First-principles data

PBEsol run on Ba3SSe2 (Immm, #71) (remark: doubtful) finished: electron effective mass = 0.41 m_e
r2SCAN+D3(BJ)-ATM run on C10H6S2 (P-1, #2), at p = 0.5 GPa finished: electron effective mass = 1.40 m_e
r2SCAN+D3(BJ) run on C7H5P (Pc), -0.5% uniaxial strain along [010] finished: electron effective mass = 2.22 m_e
PBEsol run on NaMg2AlSeS3 (Cm, #8), (010) in-plane biaxial strain of +1% finished: electron effective mass = 0.25 m_e
r2SCAN+rVV10 run on P4SO6 (P21/c, #14), at p = 3 GPa finished: electron effective mass = 1.15 m_e
r²SCAN run on ordered Sn0.25Si0.75O2 (Immm, #71), under uniaxial strain of -2.25% in the [100] direction, other dimensions fixed finished: electron effective mass = 0.38 m_e
MS-PBEl run on Ag2CdSiSTe3 (Cm, #8) finished: electron effective mass = 0.11 m_e
HSE06 run on NiHgC6N6 (Fm-3m) finished: electron effective mass = 1.48 m_e
PBEsol run on ZrO2 (Pca21), +3% shear strain between [010] and [100] (remark: doubtful) finished: electron effective mass = 1.75 m_e
GFN1-xTB (tight binding) run on CdCu2I4 (I-42m, #121) finished: electron effective mass = 0.33 m_e
r²SCAN run on Mg2GaAl3O8 (R3m, #160) finished: electron effective mass = 0.37 m_e
AK13 run on t-HfO2, uniaxial strain ε = +1.6% along [110] finished: electron effective mass = 0.90 m_e
r²SCAN run on InGa6As7 (R3m, #160), in the InGa6P7 lattice (remark: doubtful) finished: electron effective mass = 0.16 m_e
PBEsol run on SnSi2O6 (C222, #21), (001) in-plane biaxial strain of -2.4% finished: electron effective mass = 0.62 m_e
r²SCAN run on CsScHgF6 (P312, #149) finished: electron effective mass = 0.95 m_e
GLLB-SC run on BaPb2Te3 (P-3m1, #164) finished: electron effective mass = 0.22 m_e